crystal  system  functional  calculated smallest direct gap [eV]
ordered In0.5Ga0.5S  nanosheet, constrained to the InGaSe2 lattice  HSEsol  2.203